Computed values

Task: estimate the HSE result for MgMoF6 in P-31c (under biaxial strain of -1.6% in the (0001) plane).
Answer: lattice parameter a 4.987 Å, unit-cell parameter c 9.580 Å, crystal density 3.770 g/cm³, average distance from each atom to its closest neighbor 1.958 Å, shortest F nearest-neighbour distance 1.952 Å and distance from F to its farthest first-shell neighbor 1.996 Å

Q: What does GGA-PBEsol give for Nb6MnMg in Pm-3 (-1.6% strain applied along the [111] axis)?
A: The calculated bandgap is 0.00 eV.